Formula  Space group  System  Theory  Remark  Result
LiInSi2O6 pyroxene  -  (001) facet, 7.6 Å thin film  HSE12  doubtful: it includes the strain energy of another functional's geometry  surface energy σ 1.47 J/m^2
Zr5Al2Sb  Fmmm  neutral Zr vacancy (V_Zr) (14-fold site), supercell size: 32 atoms, reference: pure elements  PET-OMat-S (machine-learned potential)  -  formation energy E_f 2.35 eV
Ti2Pd2Ni2InAl  P-4m2  -  r²SCAN  -  unit cell dimension a 4.288 angstrom; cell length c 6.325 angstrom
Ra2PdO3  Immm  (001) facet, 20.2 Å thin film  r²SCAN  -  E_vac − E_VBM 2.07 eV
NbTi2SiC4  P3m1  (11-20) facet, 4.9 Å thin film  HSE  -  calculated band gap E_g 0.00 eV
BeCd4Te5  Imm2  (100) facet, 4.4 Å thin film  r²SCAN  -  E_vac − E_VBM 5.71 eV
cubic BaFeO3  Pm-3m  -  PBEsol+DMFT  -  highest long-lived on-site d-electron moment in the paramagnetic (PM) phase 3.808 μ_B; max. d-shell μ_inst 3.964 μ_B
PtNi2B  Cmcm  (010) facet, 8.3 Å thin film  GGA-PBEsol  -  average DOS within approximately ±0.2 eV of the Fermi level 0.708 states/eV per atom
MnFePd3Ni3  P4mm  neutral Fe antisite on the Ni site (Fe_Ni) (next to 2 Fe, 2 Mn, 6 Ni and 2 Pd), supercell size: 32 atoms, reference: pure elements  r2SCAN+rVV10  doubtful: it includes the strain energy of another functional's geometry  formation energy E_f 0.17 eV
Y3ZnGa2  P-3m1  neutral Y antisite on the Zn site (Y_Zn), supercell size: 36 atoms, reference: pure elements  HSE  doubtful: it includes the strain energy of another functional's geometry  formation energy E_f 1.82 eV
BaNi3P2  C2/m  -  PBEsol+DMFT  -  calculated band gap E_g 0.00 eV
Hf3Rh2PdGaAl2  Amm2  (010) facet, 6.2 Å thin film  GGA-PBEsol  -  surface energy σ 2.38 J/m^2
IrCoGa2  Fm-3m  neutral H interstitial defect (H_i), 32-atom host supercell  r²SCAN  -  displacement d_max of the most displaced host atom 0.183 angstrom
RbBaBr3  Pmmn  (100) facet, 4.9 Å thin film  r2SCAN+rVV10  -  surface energy σ 0.29 J/m^2
Ti3CuZn2CdSi2  Amm2  -  GGA-PBEsol  -  atomic volume 14.8 Å³/atom
In2AlPAs2  I-4m2  neutral In vacancy (V_In), supercell size: 30 atoms, reference: pure elements  BLYP+D3(BJ)  doubtful: it includes the strain energy of another functional's geometry  formation energy E_f 3.77 eV
Sr2PdTeO6  C2/m  La substitutional on Sr (La_Sr), 1 in every 6 substituted  optB86b-vdW  -  calculated largest E_g near the Fermi energy 1.179 eV; calculated E_gap (HOMO-LUMO) 0.000 eV
Be3Se2S  C2/m  -  r2SCAN+D3(BJ)  -  atomic volume 17.4 Å³/atom
TaMo2S3Se3  Cm  -  DFT-LDA  -  average DOS within approximately ±0.4 eV of the Fermi level 0.379 states/eV per atom
FeNiAu2  P4mm  neutral Ni vacancy (V_Ni), 32-atom host supercell  GGA-PBEsol  -  mean radial shift ⟨Δr⟩ of the defect's first neighbours (negative if inward) -0.037 angstrom; displacement d_max of the most displaced host atom 0.108 angstrom
In3Ga3N2As4  Cm  neutral As vacancy (site 1 of 3), 36-atom cell, from the pure elements  HSE  doubtful: it includes the strain energy of another functional's geometry  formation energy E_f 2.40 eV
Mn3GaVSe8  R3m  neutral Ga-on-Mn antisite, 26-atom cell  HSE  -  net spin magnetic moment per cell 22 μ_B; largest on-site spin moment 4.093 μ_B
In3Ga2P5  Imm2  neutral Ga-on-P antisite (site 1 of 3), 30-atom cell  r2SCAN+D3(BJ)-ATM  doubtful  net spin magnetic moment per cell 0.346 μ_B; largest on-site spin moment 0.053 μ_B
Ba2SnBi2  P4/mbm  neutral Ba vacancy, 30-atom cell  r²SCAN  -  mean radial shift ⟨Δr⟩ of the defect's first neighbours (negative if inward) 0.030 angstrom; displacement d_max of the most displaced host atom 0.156 angstrom